A F_O center in Ta2O3(TeO3)2 (P21/c, monoclinic) (4e site at (0.28, 0.07, 0.91), most favorable growth conditions for the defect) was studied in r2SCAN with HSE06 band edges (remark: further charges may be stable), where its formation energy (charge +1, Fermi level at VBM) equals -2.33 eV, its formation energy (charge 0, Fermi level at VBM) equals 1.07 eV and its formation energy (charge -1, Fermi level at VBM) equals 4.98 eV.

A v_Cu center in AgCuAl2Te4 (I-4, tetragonal) (defect formation energy minimized over growth conditions) was studied in r2SCAN+rVV10 with HSE06 band edges, where its formation energy (charge 0, Fermi level at VBM) equals 0.50 eV and its formation energy (charge -1, Fermi level at VBM) equals 0.57 eV.

A Ge_Si center in BaGeSi3O9 (P-6c2, hexagonal) (defect formation energy minimized over growth conditions) was studied in r2SCAN with HSE06 band edges, where its formation energy (charge 0, Fermi level at VBM) equals 0.45 eV, its formation energy (charge -1, Fermi level at VBM) equals 6.09 eV and its formation energy (charge -2, Fermi level at VBM) equals 11.08 eV.

Ag-site Tb in Ag1 Cu1 Sn1 Te4 Zn1 (I$\bar{4}$) (at the allowed chemical potentials that minimize its formation energy) was studied in r2SCAN+rVV10 with HSE06 band edges (remark: further charges may be stable), where its formation energy (charge +2, Fermi level at VBM) equals 2.16 eV and its formation energy (charge 0, Fermi level at VBM) equals 2.60 eV.

Within r2SCAN with HSE06 band edges, an As_S center in CdGa4As4S (R3m, rhombohedral) (defect formation energy minimized over growth conditions) is found to have a formation energy (charge 0, Fermi level at VBM) of 0.95 eV and a formation energy (charge -1, Fermi level at VBM) of 0.99 eV.

A Cu_i center in Cu3PSe4 (I-42m, tetragonal) (defect formation energy minimized over growth conditions) was studied in r2SCAN with HSE06 band edges (remark: further charges may be stable), where its formation energy (charge +1, Fermi level at VBM) equals 0.78 eV, its formation energy (charge -1, Fermi level at VBM) equals 2.42 eV and its formation energy (charge -2, Fermi level at VBM) equals 3.77 eV.

A S_Zn center in Sr2ZnS3 (Pnma, orthorhombic) (defect formation energy minimized over growth conditions) was studied in r2SCAN with HSE06 band edges (remark: further charges may be stable), where its formation energy (charge +2, Fermi level at VBM) equals -0.08 eV, its formation energy (charge +1, Fermi level at VBM) equals 0.67 eV, its formation energy (charge 0, Fermi level at VBM) equals 1.33 eV, its formation energy (charge -1, Fermi level at VBM) equals 2.84 eV and its formation energy (charge -2, Fermi level at VBM) equals 4.57 eV.

Within r2SCAN with HSE06 band edges, a Mg_Al center in Cu2AlBS4 (I-4, tetragonal) (defect formation energy minimized over growth conditions) is found to have a formation energy (charge 0, Fermi level at VBM) of 1.27 eV and a formation energy (charge -1, Fermi level at VBM) of 1.43 eV.